Calculated properties

## C37 W35 (P-6m2), H interstitial (H_{i})
r²SCAN results
single-atom hydrogen binding energy in the host: -0.58 eV
V(host + one H atom) − V(host): 2.0 Å³
change in total magnetization of the cell upon insertion of one H atom: 0.00 μB

## Co1 Ga2 Mg1 (P21/c), H interstitial (H_{i})
r²SCAN results
single-atom hydrogen binding energy in the host: -0.12 eV
V(host + one H atom) − V(host): 2.9 Å³
change in total magnetization of the cell upon insertion of one H atom: 0.95 μB

## Ni1 P4 (P21/c), H interstitial (H_{i})
r²SCAN results
single-atom hydrogen binding energy in the host: -0.78 eV
V(host + one H atom) − V(host): 10.7 Å³
change in total magnetization of the cell upon insertion of one H atom: 0.00 μB

## Al31 Ir32 Zn1 (Im-3m), H interstitial (H_{i})
r²SCAN results
single-atom hydrogen binding energy in the host: -1.58 eV
V(host + one H atom) − V(host): 4.6 Å³
change in total magnetization of the cell upon insertion of one H atom: 0.00 μB

## purple plague (AuAl2) (Fm-3m), H interstitial (H_{i})
PBEsol results
single-atom hydrogen binding energy in the host: -0.83 eV
V(host + one H atom) − V(host): 3.4 Å³
change in total magnetization of the cell upon insertion of one H atom: 0.00 μB

## Fe5 Th1 (P6/mmm), H interstitial (H_{i})
r²SCAN results
single-atom hydrogen binding energy in the host: 0.26 eV
V(host + one H atom) − V(host): 2.1 Å³
change in total magnetization of the cell upon insertion of one H atom: -0.01 μB
total moment difference M_tot(host) − M_tot(host + one H atom): 0.01 μB

## Hf2 Mg1 N4 Ti1 (P-6m2), H interstitial (H_{i})
r²SCAN results
single-atom hydrogen binding energy in the host: -1.09 eV
V(host + one H atom) − V(host): 2.1 Å³
change in total magnetization of the cell upon insertion of one H atom: 0.00 μB

## Cs1 Mo3 Te3 (P63/m), H interstitial (H_{i})
r²SCAN+rVV10 results
remark: may include the filling of a band
single-atom hydrogen binding energy in the host: -0.41 eV